Simulation summary

We ran rev-vdW-DF2//r2SCAN+rVV10 on the reaction Ru(tmm)(CO)2* + H2 → RuH(CO)2(tmm·H)* (and then RuC6H8O2 leaves to the gas) on amorphous Si3N4 with 4.3 NH2 and 4.3 NH per nm², carrying the product of Ru(tmm)(CO)3 → Ru(tmm)(CO)2* + CO (1.16 nm² supercell) (remark: not checked against measurements; its edge-sharing tetrahedra may be unusually reactive; one patch of a glass that a learned potential made; the slab has a lower form) and found that its activation barrier from the adsorbed state is 0.94 eV, its transition-state energy referenced to the reactants at infinite separation is 0.85 eV, its energy change from isolated reactants to adsorbed products, surface annealed is -0.19 eV, its annealed-surface reaction energy, separated reactants to separated products is 0.35 eV and its product desorption energy is 0.54 eV.